Within PBEsol on HSE06 geometries, a nearest-neighbor Hᵢ–Mg_{Si} pair in 4H-SiC (4H polytype, charge 0, spin 1/2, on the quasi-cubic site of Si, about C1 symmetry, nucleus: Mg with 1 H at 1.75 Å and 5 C at 2.00 to 2.60 Å, part of the defect, 2.07 Å from the atom with the most spin) (remark: rough, as it's sensitive to the k-mesh; the isotropic part lacks core polarization) is found to have a ²⁵Mg Fermi contact term a_iso of 3.03 MHz and a ²⁵Mg axial hyperfine parameter b (A∥ = a + 2b) of -3.10 MHz.

Within r2SCAN meta-GGA, an O atom (bonded to 1 In and 2 Ga; 3.09 Å from the defect) at interstitial H (charge -1; as H on metal; nearest metals In at 1.7 Å, In at 3.1 Å, In at 3.3 Å, Ga at 3.6 Å and Zn at 3.7 Å) in amorphous In-Ga-Zn oxide (In:Ga:Zn = 3:1:2) (remark: not checked against measurements; a learned potential made the glass; usually not the lowest form at this charge; without the cell's charged background, about 0.2 eV higher per unit of positive charge; with the core hole its sign may differ) is found to have an initial-state contribution to the O 1s binding energy shift from the average over O atoms in the defect-free film of 0.34 eV and an initial-state O 1s core-level binding energy shift relative to the same atom in the defect-free structure of -0.11 eV.

Within PBEsol ΔSCF on r2SCAN+rVV10 geometries, a C atom (bonded to H and 2 C, and to 2 Ru of the surface; one of 3 alike) of intact adsorbed Mo(C6H6)2 on adsorbate-free Ru (0001) facet (surface coverage 0.99 nm⁻²) (remark: not checked against measurements; partly dissociated, with a bond stretched by over 18%; at best metastable, as a reacted form is lower) is found to have a core-level C 1s binding-energy shift (relative to C bonded to H, 2 C and Mo in gaseous Mo(C6H6)2, after adding the adsorbate-free surface's work function) of 0.00 eV.

the reaction CHNH2* → CNH2* + H* on N/Ti-terminated TiN(100) was studied in rev-vdW-DF2 (remark: not checked against measurements), where its ΔrE for separately adsorbed species equals 1.19 eV.

Within ωB97X-D3(BJ), gaseous SiMe3(O2CH)⁻ (doublet, anion of: (formato)trimethylsilane) (remark: the ion is at best metastable) is found to have a zero-point energy of 3.610 eV.

the gas-phase reaction Si(hmds)(OMe)3 → Si(OMe)3 + hmds (hmds: bis(trimethylsilyl)amido) was studied in a collision-limit estimate on PBE0-D3(BJ) (remark: not checked against measurements), where its log10 of the upper-bound first-order rate constant (s⁻¹) in the high-pressure limit at 200 °C equals -31.7, its log10 of the upper-bound first-order rate constant (s⁻¹) in the high-pressure limit at 300 °C equals -22.4 and its log10 of the upper-bound first-order rate constant (s⁻¹) in the high-pressure limit at 400 °C equals -15.8.

A surface Co atom (bonded to 9 Co, and to Mo of the adsorbate; level with the adsorbate-free surface's top heavy atom) beside reacted MoO2Cl2 (split into ClMoO2 (on Co) and Cl (on Co)) on adsorbate-free Co (0001) facet (surface coverage 1.19 nm⁻²) was studied in r2SCAN ΔSCF on r2SCAN+rVV10 geometries (remark: its lab check passed, but had no case like this; its calibration, in a metal, may not carry over; other products may be lower; about the mean of a spin-split line), where its EB(Co 2p3/2) (EF = 0, calibrated to one experimental line) equals 778.55 eV.

An O atom (neighbours Ga at 1.98 Å (which has 4 O), In at 2.13 Å (5 O), Zn at 2.16 Å (5 O), In at 2.20 Å (5 O); 2.27 Å from the defect) at an O vacancy (charge +2; the missing O was bonded to 1 In, 2 Ga and 1 Zn; nearest metals Ga at 2.3 Å, In at 2.4 Å, Ga at 2.5 Å, Ga at 2.8 Å and Zn at 2.9 Å) in amorphous InGaZnO4 was studied in r2SCAN with a full core hole (remark: such values missed their lab check; a learned potential made the glass), where its change in oxygen K-edge X-ray absorption onset energy from that of the same atom without the defect equals 0.13 eV and its O K-edge XAS centroid shift vs. the same atom in the defect-free structure equals 0.60 eV.

the gas-phase reaction WO2Br2 + NH3 → WO2Br(NH2) + HBr was studied in PBE0-D3(BJ) (remark: not checked against measurements; the barrier from the reactants' complex may be much higher), where its enthalpy of activation at 298 K (one step, relative to separated reactants) equals 55.5 kJ/mol and its entropy of activation at 298 K and 1 bar (elementary step, from separated reactants) equals -141 J/(mol K).

electron ionization of gaseous SeCl(SH) with neutral loss of SeCl to leave SH⁺ and 2 free electrons was studied in B2GP-PLYP-D3(BJ)//ωB97X-D3(BJ) (remark: not checked against measurements), where its 0 K thermochemical threshold energy equals 12.62 eV.

Within r2SCAN with HSE06 band edges, Bi on Ti's site in anatase TiO2 in I41/amd (remark: such peaks were too low in GaN; this method missed its lab check on levels) is found to have a photoluminescence peak energy for radiative recombination of a valence-band hole with the defect in charge state -1 of 1.56 eV.

YAl in Pm3̄m, #221 (structure optimized with r2SCAN) was studied in LAK + Boltzmann transport with a constant relaxation time (remark: the same calculation in r2SCAN missed its lab check on Hall coefficients for a constant mean free path), where its ordinary RH at 295 K (low-field limit, negative if electron-like) equals -6.11 ×10⁻¹⁰ m³/C.

Within r2SCAN meta-GGA, a Si_{Al} center in α-AlF₃ is found to have a nearest-neighbour Si–F distance, charge state +1 of 1.70 Å, a distance of the Si atom from the lattice site, charge +1 of 0.00 Å, a nearest-neighbour Si–F distance, charge state -1 of 1.95 Å and a distance of the Si atom from the lattice site, charge -1 of 0.10 Å.

A Naᵢ center in diamond-cubic Ge in Fd3̄m, #227 (q = +1, defect density 1×10²⁰ cm⁻³, without phonon-carrier scattering) was studied in PBEsol (partly with r2SCAN force constants) + T-matrix and Boltzmann transport (remark: the same calculation in r2SCAN missed its lab check on dopants that give free carriers; the host's gap nearly or wholly closes in this functional), where its mean phonon scattering rate at 0.5 THz due solely to defect-induced IFC changes equals 0.0082 ns⁻¹, its mean phonon scattering rate at 1 THz due solely to defect-induced IFC changes equals 0.17 ns⁻¹, its mean phonon scattering rate at 1.5 THz due solely to defect-induced IFC changes equals 1.9 ns⁻¹, its mean phonon scattering rate at 2 THz due solely to defect-induced IFC changes equals 24 ns⁻¹, its mean phonon scattering rate at 3 THz due solely to defect-induced IFC changes equals 72 ns⁻¹ and its mean phonon scattering rate at 4 THz due solely to defect-induced IFC changes equals 19 ns⁻¹.

A free-standing 1.83 nm thick (001) film of TiAl in P4/mmm (indices of the four-atom cell, 9 atomic layers, both faces Al-terminated) was studied in r2SCAN meta-GGA, where its relaxed interlayer distance between layers 1 and 2 from the top equals 1.875 Å, its relaxed interlayer distance between layers 2 and 3 from the top equals 2.067 Å and its relaxed interlayer distance between layers 3 and 4 from the top equals 2.027 Å.

The reaction aniline → NHPh* + H* (by N-H scission, opening one of the surface's Si-O bonds) on hydroxylated α-cristobalite SiO₂(101) (4.9 single silanols/nm²) (1.63 nm² slab cell, gas phase at 10 Pa) was studied in transition-state theory on rev-vdW-DF2//r2SCAN+rVV10 (remark: this method missed its lab check on sticking probabilities; with estimated vibrations), where its log k (base 10, k in s⁻¹) for the surface reaction from the adsorbed state at 250 °C equals -6.8.

Within r2SCAN on r2SCAN+rVV10 geometries, a Cl atom (no bond to the surface; accepting 3 H bonds from O) of reacted SiMe3Cl (split into C3H9Si (on O) and Cl (with no bond to the surface)) on amorphous Al₂O₃ with 7.2 OH groups/nm² (surface coverage 0.90 nm⁻²) (remark: one small patch, and a learned potential made the glass; the surface is metastable, as it has a lower form; other products may be lower) is found to have a Cl Bader charge (ground state) of -0.75 e, a final-state partial charge on Cl from Bader analysis, including the charge of the core hole of 0.04 e and an adsorbate Bader electron gain in the core-hole state (overstates charge transfer) of 0.19.

cadmium-doped zinc blende ZnO, 25 at.% on the cation sublattice (fully relaxed, single Zn₃₆Cd₁₂O₄₈ SQS) was studied in DFT-LDA (remark: the same calculation in HSE06 missed its lab check), where its calculated VBM–CBM gap (counting any defect levels) equals 0.3 eV.

wurtzite Al0.67Sc0.33N with Zn on 8.33% of the cation sites and Hf on 8.33% of the cation sites (stress-free, one quasi-random Al24Sc16Hf4Zn4N48 cell, single domain) was studied in DFT-LDA (remark: the same calculation in r2SCAN+rVV10 missed its lab check; functionals disagree widely), where its effective piezoelectric coefficient d33,f of a clamped film along c equals 36.42 pm/V.

Within r2SCAN meta-GGA, the metal atom (of those within 4 Å) whose 1s level changes most at an O vacancy (charge +2) in gallium zinc oxide (amorphous, 1 Ga per 1 Zn) (remark: such values missed their lab check; a learned potential made the glass; some sites include a lasting rearrangement of the glass) is found to have a mean absolute ⁶⁷Zn NQCC (C_Q) across 6 sites where that atom is Zn of 38.7 MHz, a minimum magnitude of the ⁶⁷Zn quadrupolar coupling constant C_Q over 6 sites where that atom is Zn of 15.6 MHz, a max abs(C_Q) of ⁶⁷Zn over 6 sites where the atom is Zn of 55.6 MHz, a 1σ spread in the magnitude of C_Q(⁶⁷Zn) across 6 Zn sites of 16.9 MHz, a size of the quadrupole coupling C_Q of ⁶⁷Zn (mean over the 3 sites where it's bonded to 3 O) of 53.4 MHz and a size of the quadrupole coupling C_Q of ⁶⁷Zn (mean over the 3 sites where it's bonded to 4 O) of 24.1 MHz.

antipolar orthorhombic (Pbca) Hf0.5Zr0.5O2 with Yb on 18.8% of the cation sites and compensating vacancies on 4.69% of the O sites (stress-free, one quasi-random Hf13Zr13Yb6O61 cell) was studied in r2SCAN+rVV10 (remark: a more distorted form of the stress-free antipolar phase is lower), where its mean Bader charge on Yb atoms equals 2.21 e, its mean Bader charge on Hf atoms equals 2.72 e, its mean Bader charge on Zr atoms equals 2.68 e and its mean Bader charge on O atoms equals -1.37 e.

Within RPBE//r2SCAN+rVV10, the reaction CH3* → CH3(g) (desorption of a radical) at a surface In atom on otherwise clean (110)-oriented InP surface (with a bare neighbouring P atom, 1.47 nm² surface cell) (remark: not checked against measurements) is found to have a desorption energy, ΔE_des of 0.73 eV.

Within DLPNO-CCSD(T)/CBS//B3LYP-D4 plus ωB97M-V/SMD solvation with no outer waters and a literature proton hydration energy, the acid dissociation [MoO₂Cl₂(H₂O)₂] ⇌ [MoO₂Cl₂(OH)(H₂O)]⁻ + H⁺ in water (remark: the same calculation in ωB97M-V/SMD missed its lab check; the method's mean absolute error on like measurements is 4.4 log units) is found to have an acid dissociation constant (pKa) at 25 °C of 2.5.

the gas-phase dissociative electron attachment e⁻ + Ir(C5Me5)(CO) → Ir(CO)⁻ + C5Me5 was studied in ωB97M-V//ωB97X-D3(BJ) (remark: not checked against measurements; a ground state's spin is unsure), where its 0 K thermochemical threshold energy equals 2.38 eV.